- amorphous InGaZnO4, O atom (bonded to 2 In, 1 Ga and 1 Zn at 1.80 to 2.37 Å), quenched, defect-free, sample ID 7: HSE06 on r2SCAN geometries (remark: such values missed their lab check; a learned potential made the glass; the sign means little, as η is near 1) ¹⁷O quadrupole coupling constant (C_Q) -3.60 MHz